## KSr2VO5 in I4/mcm
r²SCAN results
total magnetic moment per atom: 0.00 Bohr magnetons per atom